At the PBEsol level, Mg2Hg2SSeTe2 (space group Cmm2) shows a calculated smallest direct gap of 0.445 eV. At the revPBE0 level, MgZnCuInS4 (space group I-4) (+4.5% shear strain between [001] and [110]) shows a calculated smallest direct gap of 2.926 eV.